Compound & Symmetry & Theory & Calculated excess of the least direct gap over the band gap in TASK [eV] \\
\hline
Ga$_2$LiBrCl$_6$ & Fdd2 & TASK & 0.00 \\
MgCs$_2$SiO$_4$ & I$\bar{4}$ & TASK & 0.21 \\